Simulation summary

When the surface reaction OCCHCO_ads → CHCO_ads + CO_ads over Ru(101̄1) is calculated with r2SCAN+rVV10//rev-vdW-DF2 (remark: the same calculation in rev-vdW-DF2 missed its lab check), the activation energy from the adsorbed reactant is 1.06 eV.